Relaxed structures from a DFT study of the aqueous cleavage of the Ge-Si bond of GeH(SiH3)(OH)-SiH3 (a cluster model of SiGe) by acid hydrolysis with H3O⁺; 3 further explicit waters

They can include metastable forms and fragments. Learned potentials proposed many of the starting structures.

The reactants' complex (1 Ge, 17 H, 5 O and 2 Si atoms, charge +1, singlet), relaxed in B3LYP-D4 in a continuum of water:
25
pbc="F F F"
O 0.501 1.453 -0.324
Ge -1.416 1.42 -0.343
Si -2.033 -0.771 0.42
Si -1.933 2.039 -2.602
O 1.38 -1.55 2.384
O 1.548 1.153 1.982
O 1.546 -2.495 -0.234
O 1.525 -0.321 -1.814
H 1.566 -1.146 -1.256
H -1.698 2.53 0.684
H -1.527 -1.78 -0.541
H -3.515 -0.833 0.485
H -1.456 -1.013 1.765
H -1.281 3.334 -2.918
H -3.407 2.165 -2.713
H -1.442 0.982 -3.519
H 0.532 -1.798 2.788
H 0.748 -3.02 -0.399
H 2.058 -1.924 2.97
H 1.049 1.612 2.676
H 0.913 1.352 0.616
H 1.484 0.19 2.201
H 1.467 -2.199 0.703
H 2.44 -0.129 -2.072
H 0.951 0.748 -0.939

The products' complex (1 Ge, 17 H, 5 O and 2 Si atoms, charge +1, singlet), relaxed in B3LYP-D4 in a continuum of water:
25
pbc="F F F"
O 0.454 -0.731 -1.928
Ge -1.087 0.247 -1.987
Si -3.004 -1.157 -2.328
Si 0.266 -1.921 1.792
O 2.537 0.477 -0.688
O -1.198 1.104 -0.363
O 0.998 2.109 0.511
O 1.112 1.84 3.084
H 0.331 -1.626 -1.571
H -0.728 1.397 -2.93
H -3.07 -2.12 -1.203
H -2.83 -1.867 -3.617
H -4.211 -0.298 -2.358
H -1.006 -1.161 1.712
H 0.489 -2.638 0.512
H 0.185 -2.903 2.901
H 3.113 0.889 -1.351
H 1.388 -0.984 2.039
H 1.84 -0.01 -1.202
H -1.602 0.563 0.336
H 0.09 1.745 0.204
H 1.696 1.492 0.059
H 1.063 1.997 1.521
H 1.559 1.015 3.334
H 1.619 2.544 3.519

The products' complex (1 Ge, 17 H, 5 O and 2 Si atoms, charge +1, singlet), relaxed in B3LYP-D4 in a continuum of water:
25
pbc="F F F"
O -0.825 1.135 -0.126
Ge -1.221 -0.579 -0.459
Si -0.369 -2.158 1.136
Si -1.075 1.393 3.386
O -1.026 0.307 -4.138
O 1.871 1.139 0.559
O -0.226 -0.963 -2.043
O 2.24 -0.567 -1.566
H 0.086 0.547 3.021
H -2.658 -0.59 -0.979
H -1.231 -2.098 2.338
H 1.025 -1.779 1.459
H -0.426 -3.499 0.51
H -2.317 0.794 2.84
H -1.176 1.468 4.865
H -0.89 2.758 2.837
H -0.52 0.078 -4.935
H 0.108 1.233 0.176
H -0.918 1.268 -4.04
H 2.002 0.78 1.452
H 2.362 1.976 0.547
H 0.794 -0.837 -1.909
H -0.519 -0.451 -2.879
H 2.21 0.019 -0.77
H 2.7 -1.373 -1.282

An intermediate (1 Ge, 17 H, 5 O and 2 Si atoms, charge +1, singlet), relaxed in B3LYP-D4 in a continuum of water:
25
pbc="F F F"
O -0.417 -0.403 2.311
Ge -0.962 -0.459 0.187
Si -3.078 -1.463 0.667
Si -0.695 1.914 -0.049
O 2.844 0.085 -0.516
O 1.2 -0.085 -2.801
O -1.199 -0.781 -1.966
O 2.122 0.27 2.198
H 2.729 -0.308 2.685
H 0.258 -1.369 0.045
H -2.917 -2.935 0.765
H -3.586 -0.928 1.953
H -4.027 -1.135 -0.425
H 0.743 2.26 -0.142
H -1.288 2.573 1.141
H -1.4 2.363 -1.275
H 3.422 -0.692 -0.593
H 1.226 0.788 -3.222
H 3.436 0.84 -0.67
H 1.761 0.002 -1.994
H -0.323 -0.518 -2.387
H -1.891 -0.266 -2.414
H 0.558 -0.154 2.37
H -0.9 0.217 2.882
H 2.384 0.184 1.251

An intermediate (1 Ge, 17 H, 5 O and 2 Si atoms, charge +1, singlet), relaxed in B3LYP-D4 in a continuum of water:
25
pbc="F F F"
O -0.542 0.28 -1.983
Ge -1.693 0.625 -0.693
Si -1.374 2.607 0.651
Si -1.387 -1.554 1.745
O 0.518 -2.303 -1.973
O 1.262 -1.847 0.616
O 1.709 1.574 -1.63
O 1.786 0.803 0.954
H 0.316 0.811 -1.896
H -2.978 -0.146 -0.999
H -1.225 2.123 2.04
H -2.605 3.407 0.466
H -0.17 3.284 0.133
H -2.762 -1.141 2.106
H -0.424 -1.228 2.809
H -1.351 -2.927 1.216
H 1.093 -2.092 -0.328
H 0.112 -1.415 -2.09
H 1.227 -2.345 -2.632
H -1.045 -0.619 0.566
H 1.837 -2.54 0.973
H 1.821 1.371 -0.662
H 1.583 2.534 -1.678
H 1.662 -0.176 0.871
H 2.629 0.915 1.418
